{"compound": "PtY8Se3S4", "space_group": "R-3m", "system": "neutral interstitial boron atom, supercell size: 32 atoms, reference: pure elements", "method": "DFT-HSE06", "remark": "doubtful: it includes the strain energy of another functional's geometry", "formation enthalpy [eV]": 2.58}
{"compound": "Sb2SSeTe", "system": "neutral selenium vacancy in a sheet, supercell size: 20 atoms, reference: pure elements", "method": "DFT-PBEsol", "formation enthalpy [eV]": 1.47}
{"compound": "Mg2IrCuO6", "space_group": "R3", "system": "neutral Cu vacancy, 40-atom cell, from the pure elements", "method": "DFT-PBEsol", "formation enthalpy [eV]": 2.60}
{"compound": "γ-Ni31Si12", "system": "neutral nickel vacancy (site 8 of 8), supercell of 43 atoms, under silicon-rich conditions", "method": "DFT-r2SCAN", "formation enthalpy [eV]": 0.30}
{"compound": "Al6CuNi4Rh", "space_group": "Amm2", "system": "neutral nickel vacancy (site 1 of 4), supercell size: 24 atoms, reference: pure elements", "method": "DFT-HSE06", "remark": "doubtful: it includes the strain energy of another functional's geometry", "formation enthalpy [eV]": 1.38}
{"compound": "Ga4BAs3Sb2", "space_group": "R3m", "system": "neutral B-on-Ga antisite (site 1 of 4), 40-atom cell, from the pure elements", "method": "MACE-MPA-0 (machine-learned potential)", "formation enthalpy [eV]": 1.82}
{"compound": "CrNaSe2", "space_group": "P-3m1", "system": "neutral sodium vacancy, supercell size: 36 atoms, reference: pure elements", "method": "PET-OMat-S (machine-learned potential)", "formation enthalpy [eV]": 1.66}
{"compound": "Pd7Ti", "space_group": "Fm-3m", "system": "neutral titanium vacancy, supercell of 32 atoms, under titanium-rich conditions", "method": "DFT-PBEsol", "formation enthalpy [eV]": 3.07}